- vacuum-separated HfO2 (001) slab containing 2 cation planes and constructed from the non-centrosymmetric orthorhombic structure (space group Pca2_1), polar axis along c, 2 H2O adsorbed on each surface per 26 Å² cell: PBEsol on r2SCAN+rVV10 geometries (remark: the same calculation in r2SCAN+rVV10 missed its lab check; includes the effect of the field from its faces' net charge; it may have no barrier to the lower form; rough, as the bare film leaves this phase; only metastable) energy of adsorption on the initially bare film, per H2O (negative when energetically favoured) -1.235 eV